Computed values

r2SCAN+rVV10 predicts that Ba3CaNb2O9 [P-3m1] has an E_form of -3.31 eV atom⁻¹.